Computed values

MgCd<sub>2</sub>HgSe<sub>4</sub> (I-42m, no. 121), Zn substituting for Hg (Zn<sub>Hg</sub>), 1 in 5 by B3LYP -> theoretical width of the largest electronic gap close to E<sub>F</sub> 1.914 eV, theoretical energy gap between occupied and unoccupied states 1.914 eV